Li₂NaH₃ (P3̄m1, no. 164), carriers: holes by a thermal average over PBEsol's bands (fitted to HSE06's) -> holes' conductivity mass on HSE06's bands 0.964 mₑ
PbI₂ (P6₃/mmc, no. 194), carriers: holes by a thermal average over PBEsol's bands (fitted to HSE06's, with spin-orbit coupling) -> holes' conductivity mass on HSE06's bands 1.356 mₑ
cubic MgRbH₃, carriers: holes by a thermal average over PBEsol's bands (fitted to HSE06's) -> holes' conductivity mass on HSE06's bands 0.686 mₑ
AuCl (P4₂/ncm, no. 138), carriers: holes by a thermal average over PBEsol's bands (fitted to HSE06's, with spin-orbit coupling) -> holes' conductivity mass on HSE06's bands 0.847 mₑ